Simulation summary

Crystal & Symmetry & System & observed & Functional & Remark & Result \\
\hline
Ni2SeTe & P-6m2 & - & - & rSCAN & - & N(E) within ~0.2 eV of EF 0.576 states/eV per atom; average band velocity magnitude at EF 4.511 10⁵ m/s \\
Al3In & Pm-3m & - & - & LDA & - & N(E) within ~0.2 eV of EF 0.438 states/eV per atom; average band velocity magnitude at EF 12.37 10⁵ m/s \\
C₂SiW & P4̄m2 & - & - & PBEsol & - & N(E) within ~0.2 eV of EF 0.683 states/eV per atom; average band velocity magnitude at EF 3.989 10⁵ m/s \\
CoMnPdPt & Pmm2 & in the unit cell of MnCoPdNi & - & PBEsol & - & N(E) within ~0.2 eV of EF 1.075 states/eV per atom; average band velocity magnitude at EF 2.521 10⁵ m/s; spin polarization near the Fermi level -15.20 %; largest local magnetic moment (spin contribution) 3.320 Bohr magnetons \\
AlCoPt & P3m1 & in the unit cell of CoPtNi & - & WC & - & N(E) within ~0.2 eV of EF 0.686 states/eV per atom; average band velocity magnitude at EF 4.051 10⁵ m/s \\
C11b Ge₂Mo & - & +0.5% (001) biaxial strain & - & r²SCAN+rVV10 & - & N(E) within ~0.2 eV of EF 0.174 states/eV per atom; average band velocity magnitude at EF 4.017 10⁵ m/s \\
NbS₃SeSn & P3m1 & - & - & LDA & - & N(E) within ~0.2 eV of EF 0.386 states/eV per atom \\
FeNi₃Pt₃V & P4̄m2 & - & - & PBE & - & N(E) within ~0.2 eV of EF 0.889 states/eV per atom; spin polarization near the Fermi level -18.87 %; largest local magnetic moment (spin contribution) 3.126 Bohr magnetons \\
O₃RuSr & I4/mcm & +2.4% (001) biaxial strain & unstrained O3RuSr (perovskite, Pnma): ordered moment 1.4 μB (for Ru, neutron diffraction) & PBE & - & N(E) within ~0.2 eV of EF 0.541 states/eV per atom; spin polarization near the Fermi level -29.01 %; largest local magnetic moment (spin contribution) 1.255 Bohr magnetons; energy difference ΔE with respect to the unstrained lattice 11.46 meV per atom; average in-plane stress (tensile positive) 6.130 GPa \\
TiSnSe4 & - & sheet & - & rSCAN & doubtful & N(E) within ~0.2 eV of EF 0.191 states/eV per atom \\
CrN & P6̄m2 & - & - & LAK & - & N(E) within ~0.2 eV of EF 0.735 states/eV per atom; average band velocity magnitude at EF 3.226 10⁵ m/s \\
TiW & Cmmm & +2% (010) biaxial strain & - & PBE & - & N(E) within ~0.2 eV of EF 1.488 states/eV per atom; average band velocity magnitude at EF 3.834 10⁵ m/s; energy difference ΔE with respect to the unstrained lattice 10.20 meV per atom; average in-plane stress (tensile positive) 4.973 GPa \\
YTaCu2Si4 & P4mm & - & - & PBE & - & N(E) within ~0.2 eV of EF 0.282 states/eV per atom \\
Co₂Ni₃Pd₂Pt & Pmm2 & strained +4.5% in shear between [001] and [100] & - & PBE & - & N(E) within ~0.2 eV of EF 1.409 states/eV per atom; spin polarization near the Fermi level -77.02 %; largest local magnetic moment (spin contribution) 1.915 Bohr magnetons \\
InGaO2 & P4mm & - & - & optB86b-vdW+U & - & N(E) within ~0.2 eV of EF 0.290 states/eV per atom; average band velocity magnitude at EF 2.629 10⁵ m/s \\
H₂Sc & Fm3̄m & in the unit cell of LuH₂ & - & WC & - & N(E) within ~0.2 eV of EF 0.276 states/eV per atom; average band velocity magnitude at EF 5.004 10⁵ m/s \\
TaMnH & Amm2 & - & - & PBE & - & N(E) within ~0.2 eV of EF 0.450 states/eV per atom; average band velocity magnitude at EF 5.018 10⁵ m/s; spin polarization near the Fermi level 22.61 %; largest local magnetic moment (spin contribution) 1.872 Bohr magnetons \\
BaBrNNa₂ & P4/mmm & +3% (110) biaxial strain & - & PBE & - & N(E) within ~0.2 eV of EF 0.254 states/eV per atom \\
YZrPt2 & Amm2 & on the lattice of YTaPt2 & - & PBEsol & - & N(E) within ~0.2 eV of EF 0.622 states/eV per atom; average band velocity magnitude at EF 4.029 10⁵ m/s \\
CuO₂Zn & P3m1 & - & - & revPBE & - & N(E) within ~0.2 eV of EF 0.634 states/eV per atom; average band velocity magnitude at EF 2.255 10⁵ m/s \\
AgCuIn & P3m1 & in the unit cell of NiCuIn & - & optB88-vdW & - & N(E) within ~0.2 eV of EF 0.224 states/eV per atom; average band velocity magnitude at EF 12.63 10⁵ m/s \\
GeSiTi₂ & P2/m & - & - & r²SCAN & - & N(E) within ~0.2 eV of EF 0.498 states/eV per atom; average band velocity magnitude at EF 3.717 10⁵ m/s \\
AgY & Cmcm & - & - & PBEsol & - & N(E) within ~0.2 eV of EF 0.861 states/eV per atom; average band velocity magnitude at EF 3.199 10⁵ m/s \\
L10 GaMn & - & - & - & r²SCAN+rVV10 & - & N(E) within ~0.2 eV of EF 0.460 states/eV per atom; average band velocity magnitude at EF 5.489 10⁵ m/s; spin polarization near the Fermi level -27.02 %; largest local magnetic moment (spin contribution) 2.993 Bohr magnetons \\
S₃SeSnW & P3m1 & - & - & r²SCAN & - & N(E) within ~0.2 eV of EF 0.198 states/eV per atom \\
LiNbOS & Pmm2 & -2.4% axial strain along [100] at fixed cross-section & - & r²SCAN & - & N(E) within ~0.2 eV of EF 0.275 states/eV per atom; average band velocity magnitude at EF 2.913 10⁵ m/s \\
Nb4VC2N3 & P-6m2 & -2.25% uniaxial strain along [11-20] & - & PBEsol & - & N(E) within ~0.2 eV of EF 0.479 states/eV per atom; energy difference ΔE with respect to the unstrained lattice 7.954 meV per atom; uniaxial stress σ (positive in tension) -10.71 GPa \\
CN₂Ti₃ & I4/mmm & - & - & revPBE & - & N(E) within ~0.2 eV of EF 0.347 states/eV per atom \\
NTi & Fm3̄m & in the unit cell of ZrN & - & PBE & - & N(E) within ~0.2 eV of EF 0.582 states/eV per atom; average band velocity magnitude at EF 5.487 10⁵ m/s \\
C₂GeSi₅ & Cm & - & - & PBEsol & - & N(E) within ~0.2 eV of EF 0.272 states/eV per atom \\
Fe2CoNi & P4/mmm & -0.5% uniaxial strain along [001] & - & PBEsol & - & N(E) within ~0.2 eV of EF 1.167 states/eV per atom; average band velocity magnitude at EF 2.373 10⁵ m/s; spin polarization near the Fermi level -75.83 %; largest local magnetic moment (spin contribution) 2.658 Bohr magnetons; energy difference ΔE with respect to the unstrained lattice 0.068 meV per atom; uniaxial stress σ (positive in tension) -0.478 GPa \\
CN₃Ti₄ & Cmmm & under biaxial strain of +2% in the (001) plane, other dimensions fixed & - & r²SCAN+rVV10 & - & N(E) within ~0.2 eV of EF 0.368 states/eV per atom \\